{"formula": "Ga-doped tetragonal (P42/nmc) ZrO2 with Ga on 6.25% of cation sites and compensating vacancies on 1.56% of O sites", "case": "coherent with the (111) plane of the polar phase at -3% biaxial strain, in its own most stable orientation, one SQS supercell (Zr30Ga2O63)", "xc": "r2SCAN+rVV10", "remark": "the tetragonal cell is distorted, and is tetragonal only on average", "mean Bader charge of Ga [e]": 2.01, "mean Bader charge of Zr [e]": 2.69, "mean Bader charge of O [e]": -1.34}
{"formula": "gas-phase dissociation GaHEt2 → GaHEt + C2H5", "xc": "B2GP-PLYP-D3(BJ)//ωB97X-D3(BJ)", "remark": "not checked against measurements", "bond dissociation energy at 0 K [eV]": 2.95}